Calculated properties

Crystal; Space group; Functional; Remark; Energy of mixing from Y6WO12 and Lu6WO12 in the R-3 structure [meV/atom]
WLu3Y3O12; R3, No. 146; WC; doubtful: it includes the strain energy of another functional's geometry; 1.593